DFT results

[LAK] Zn2OCl2 in Fddd, +1.5% uniaxial strain along [001]: calculated band-gap energy = 3.16 eV
[hybrid DFT (HSE06)] C14 Laves phase TiCr2, (0001) in-plane biaxial strain of -3%, no out-of-plane cell relaxation: calculated band-gap energy = 0.00 eV